| formula | symmetry | functional | formation energy [eV per atom] |
|---|---|---|---|
| HoOs2Si2 | I4/mmm | GGA-PBE | -0.70 |